Simulation summary

At the AFQMC on cohesion (with the RPA's size correction) level, tetragonal Al$_2$TeSe$_2$ (No. 109) shows a cohesive energy by AFQMC of 3.86 eV per atom and a share of the cohesive energy that comes from correlation of 38 %.